Simulation summary

Crystal, Space group, System, Method, Remark, Result
Bi2MgCa2, Cmc2_1, electron transport, HSE06 + spin-orbit coupling, -, (S²σ/τ)_max at T = 600 K subject to abs(S) ≥ 100 μV/K 11 ×10¹⁰ W/(m K² s)
ordered Cd0.2Zn0.8Se, R3m, valence-band holes, HSE06 + spin-orbit coupling, -, maximum power factor divided by relaxation time at 900 K 18 ×10¹⁰ W/(m K² s)
InBi3S6, R3m, electron transport, HSE06 + spin-orbit coupling, -, maximum power factor divided by relaxation time at 300 K 2.8 ×10¹⁰ W/(m K² s); maximum power factor divided by relaxation time at 600 K 5.5 ×10¹⁰ W/(m K² s); maximum power factor divided by relaxation time at 900 K 8.5 ×10¹⁰ W/(m K² s)
C4H12CaO10, P-1, valence-band holes, HSE06 + spin-orbit coupling, "The holes are so heavy that they may hop rather than move in bands, which the calculation assumes", maximum power factor divided by relaxation time at 300 K 7.2 ×10¹⁰ W/(m K² s); maximum power factor divided by relaxation time at 600 K 8.2 ×10¹⁰ W/(m K² s); maximum power factor divided by relaxation time at 900 K 7.3 ×10¹⁰ W/(m K² s)
NbKF6, P4_2/mcm, valence-band holes, r2SCAN + spin-orbit coupling, "The holes are so heavy that they may hop rather than move in bands, which the calculation assumes", maximum power factor divided by relaxation time at 600 K 8.5 ×10¹⁰ W/(m K² s); maximum power factor divided by relaxation time at 900 K 9.2 ×10¹⁰ W/(m K² s)
Bi2Ba5OTe, P4/mmm, electron transport, HSE06 + spin-orbit coupling, -, maximum power factor divided by relaxation time at 300 K 6.6 ×10¹⁰ W/(m K² s); maximum power factor divided by relaxation time at 600 K 20 ×10¹⁰ W/(m K² s); maximum power factor divided by relaxation time at 900 K 36 ×10¹⁰ W/(m K² s)
PdGeS3, C2/m, valence-band holes, HSE06 + spin-orbit coupling, -, maximum power factor divided by relaxation time at 300 K 4.9 ×10¹⁰ W/(m K² s); maximum power factor divided by relaxation time at 600 K 15 ×10¹⁰ W/(m K² s); maximum power factor divided by relaxation time at 900 K 28 ×10¹⁰ W/(m K² s)
Sm3AlC, Pm-3m, electrons, hybrid DFT (HSE06), -, maximum power factor divided by relaxation time at 300 K 8.5 ×10¹⁰ W/(m K² s); maximum power factor divided by relaxation time at 600 K 19 ×10¹⁰ W/(m K² s); maximum power factor divided by relaxation time at 900 K 23 ×10¹⁰ W/(m K² s)
6H-CdI2, P3m1, valence-band holes, r2SCAN + spin-orbit coupling, -, maximum power factor divided by relaxation time at 300 K 11 ×10¹⁰ W/(m K² s); maximum power factor divided by relaxation time at 600 K 27 ×10¹⁰ W/(m K² s); maximum power factor divided by relaxation time at 900 K 39 ×10¹⁰ W/(m K² s)
In4HgP4S, R3m, valence-band holes, r2SCAN + spin-orbit coupling, "The undoped crystal's own electrons and holes change the coefficient by 10 μV/K or more up to 10¹⁸ per cm³ at 900 K, and the second set's often at heavier doping and lower temperature too. Those values hang on the gap, and on giving electrons and holes the same relaxation time. r2SCAN usually makes a gap too narrow. HSE06 gives these bands a gap of 1.16 eV", (S²σ/τ)_max at T = 600 K subject to abs(S) ≥ 100 μV/K 24 ×10¹⁰ W/(m K² s)
SrZnSb2, Pnma, holes, r2SCAN + spin-orbit coupling, "The undoped crystal's own electrons and holes change the coefficient by 10 μV/K or more up to 10²⁰ per cm³ at 300 K, up to 10²⁰ at 600 K and up to 10²¹ at 900 K, and the second set's often at heavier doping and lower temperature too. Those values, of which some even have their sign reversed, hang on the overlap, and on giving electrons and holes the same relaxation time. r2SCAN can close a real gap", maximum power factor divided by relaxation time at 300 K 13 ×10¹⁰ W/(m K² s); maximum power factor divided by relaxation time at 600 K 31 ×10¹⁰ W/(m K² s); maximum power factor divided by relaxation time at 900 K 43 ×10¹⁰ W/(m K² s)
SrAlO4B, Pccn, valence-band holes, r2SCAN + spin-orbit coupling, "The holes are so heavy that they may hop rather than move in bands, which the calculation assumes", maximum power factor divided by relaxation time at 300 K 9.7 ×10¹⁰ W/(m K² s)
CaMgTe2, R-3m, electrons, HSE06 + spin-orbit coupling, -, maximum power factor divided by relaxation time at 300 K 14 ×10¹⁰ W/(m K² s); maximum power factor divided by relaxation time at 600 K 48 ×10¹⁰ W/(m K² s); maximum power factor divided by relaxation time at 900 K 87 ×10¹⁰ W/(m K² s)
AlBiBaS4, P2_1/m, electron transport, r2SCAN + spin-orbit coupling, -, maximum power factor divided by relaxation time at 900 K 18 ×10¹⁰ W/(m K² s)
Cd2Ba3Sb4, C2/m, valence-band holes, r2SCAN + spin-orbit coupling, "The undoped crystal's own electrons and holes change the coefficient by 10 μV/K or more up to 10²⁰ per cm³ at 300 K, up to 10²⁰ at 600 K and up to 10²¹ at 900 K, and the second set's often at heavier doping and lower temperature too. Those values, of which some even have their sign reversed, hang on the overlap, and on giving electrons and holes the same relaxation time. r2SCAN can close a real gap. HSE06 gives these bands no gap", maximum power factor divided by relaxation time at 300 K 2.5 ×10¹⁰ W/(m K² s)
double perovskite SnMgLa2O6, -, electron transport, HSE06 + spin-orbit coupling, -, maximum power factor divided by relaxation time at 600 K 13 ×10¹⁰ W/(m K² s); maximum power factor divided by relaxation time at 900 K 20 ×10¹⁰ W/(m K² s)